First-principles data

Within rev-vdW-DF2, alpha-GeSe (Pnma) is found to have a Voigt–Reuss–Hill shear modulus of 18.57 GPa, a Hill Young's modulus E_H of 45.99 GPa and a Poisson's ratio ν_H in the Hill approximation of 0.238.

BaTiO3 (Amm2) (-1% biaxial strain in the (001) plane) was studied in GW (G₀W₀@PBE), where its theoretical E_gap equals 3.97 eV. In the lab, unstrained BaTiO3 (phase not stated) shows a band gap of 3.41 eV (polycrystal, thermal gap extrapolated to 0 K from high-temperature redox enthalpies, high-temperature equilibrium conductivity).